Simulation summary

Within DFT (PBE), CsTiCuAs2 in I-4m2 is found to have a formation energy of -0.63 eV per atom.